Ca2 Ir1 Si2 in C2/m / r²SCAN / average interband ε₂ between 800 and 2500 nm: 17
Ag4 La1 Y3 in P4/mmm / r²SCAN / Vzz at the La nucleus: -7.60 ×10²¹ V/m² / asymmetry parameter of the electric field gradient at La: 0.00 / La quadrupolar coupling constant CQ (absolute value): 37.9 MHz / highest NQR transition frequency for La: 8.12 MHz